| Formula | Space group | Functional | Result |
|---|---|---|---|
| Ga2Al3As5 | #5 | DFT (r2SCAN) | polycrystalline transverse sound velocity 3.259 km/s; Debye temperature derived from elastic moduli 379.5 K |
| SbPO4 | #63 | PBEsol+D3 | average electron effective mass 0.54 m_0 |